First-principles data

| compound | space group | system | functional | remark | formation energy [eV/atom] |
|---|---|---|---|---|---|
| RhRu | P3m1, trigonal | - | r2SCAN+rVV10 | doubtful: it includes the strain energy of another functional's geometry | 0.01 |
| Ag5In4Sn | Cm | - | DFT (r2SCAN) | - | 0.02 |
| AlTiCo | I4mm, tetragonal | - | MACE-MPA-0 (machine-learned potential) | - | -0.44 |
| MoW2NbC4 | Cmm2, orthorhombic | - | MACE-MPA-0 (machine-learned potential) | - | -0.12 |
| ScSi2TaO8 | I-4, tetragonal | - | DFT (PBE) | - | -2.87 |
| Dy2NiAs2 | P63/mmc | - | DFT (PBE) | - | -1.24 |
| AuPtTi2 | P4/mmm, tetragonal | - | DFT (PBEsol) | - | -0.65 |
| SrHgAsBr | Pmm2 | - | DFT-LDA | doubtful: it relaxed to a cell whose proportions differ from the given one's by over 8% | -1.01 |
| KYSn2O6 | Amm2 | started as Cm | DFT (r2SCAN) | - | -2.33 |
| molybdenum diselenide (MoSe2) | - | nanosheet | DFT (PBEsol) | - | -0.59 |
| KMgBO3 | P63/mmc | - | r2SCAN+rVV10 | - | -2.67 |
| CuIrWTi | P4mm, tetragonal | - | RPBE | - | -0.08 |